First-principles data

[GGA-PBEsol] La5Si2Sb (space group Fmmm), Ga substituting for Si, 1 in 8: mean density of states in a window of roughly ±0.4 eV centred on EF = 1.184 states/eV per atom
[HSE] LaRu2AlO6 (space group Pmn21, #31), Y_La, 1 out of 4 (remark: doubtful: the average over energy may be far from the value at the Fermi level itself, and can even change the other way): mean density of states in a window of roughly ±0.4 eV centred on EF = 0.141 states/eV per atom